## In2AlP2As (P3m1)
DFT-LDA results
remark: doubtful: it includes the strain energy of another functional's geometry
E$_{f}$: -0.29 eV/atom

## Ta2TiCN2 (Pm)
MACE-MPA-0 (machine-learned potential) results
remark: without LO-TO splitting
highest phonon wavenumber at q = 0 (without LO–TO splitting): 601 1/cm

## W$_{2}$TiMoSe$_{8}$ (tungsten titanium molybdenum selenide) (Pmm2)
GFN1-xTB (tight binding) results
remark: doubtful: it relaxed to a cell whose proportions differ from the given one's by over 8%
calculated band gap: 0.00 eV

## ordered BaHf$_{0.5}$Zr$_{0.5}$O$_{3}$ (P4/mmm), on the lattice of Sr2HfZrO6
HSE06@PBE results
calculated direct gap E$_{g}$,dir: 5.425 eV